Q: What does DFT-HSE06 give for InAl₃P₂Sb₂ (Cm) (+0.75% shear deformation between [010] and [001])?
A: The calculated band gap is 1.32 eV.

Q: What does revM06 give for La₂GeMoO₈ (I4̄)?
A: The calculated smallest direct gap is 6.206 eV.

Task: estimate the DFT-r2SCAN result for ScZnGa5 (P4/mmm) (on the lattice of YZnGa5).
Answer: mean distance to the nearest neighbour 2.722 Å and mean distance from the Sc site to its 14 nearest neighbours 3.061 Å

Q: What does PET-MAD-S 1.6 (machine-learned potential) give for AgZrZnSn (Pmmm)?
A: The lowest optical phonon at the zone centre (negative if imaginary) is 88.90 cm⁻¹.

Task: estimate the DFT-r2SCAN result for NaLiAl₂Se₄ (I4̄).
Answer: formation energy -1.23 eV/atom

Q: What does SevenNet-0 (machine-learned potential) give for Y6AgAu3In2 (I4mm)?
A: The shear modulus (Hill average) is 12.90 GPa, the Young's modulus (Hill average) is 36.37 GPa, the highest zone-centre vibration of the computed cell is 147.9 cm⁻¹, the energy of mixing from Y3Ag2In and Y3Au2In in the P4/mmm structure is -0.089 meV/atom, the Poisson's ratio (Hill average) is 0.410 and the longitudinal speed of sound in a polycrystal is 3.226 km/s.

Q: What does DFT-HSE06 give for InTiGa2 (P4/mmm)?
A: The calculated band gap is 0.00 eV.

Q: What does PET-MAD-S 1.6 (machine-learned potential) give for La₂LiCuZn₄ (Amm2)?
A: The formation energy is -0.30 eV/atom.